| Formula | System | Functional | Remark | Result |
|---|---|---|---|---|
| H-terminated Si(111) (one H per surface Si atom) | etch step (*Si)GeHF2 + HCl(g) → *SiH + GeHClF2(g) (HCl breaking the last Ge-Si back bond), periodic slab with a lateral area of 1.15 nm² | r2SCAN+rVV10 | not checked against measurements | energy of adsorption before reaction (negative = favourable) -0.27 eV; ΔE (separated reactants → separated products) -0.16 eV; energy of the adsorbed products relative to the separated reactants -0.35 eV; energy required to desorb the volatile reaction product 0.19 eV |
| silanol-terminated SiO2(101) in the α-cristobalite structure, αOH = 4.9 OH/nm² (single silanols only) | reaction O-SiCl3* + H → O-SiCl2* + HCl (ligand's removal by a hydrogen atom; following O-H* + SiCl4 → O-SiCl3* + HCl; the grafted Si is bonded to one O of the surface), 1.63 nm² slab cell | rev-vdW-DF2//r2SCAN+rVV10 | not checked against measurements | ΔE_ads before reaction (negative if bound) -0.08 eV; ΔE_rxn from the separated reactants to the separated products 0.06 eV; reaction energy ΔE, separated reactants → adsorbed products (before desorption) -0.23 eV; energy cost of desorbing the gaseous product from the surface 0.29 eV |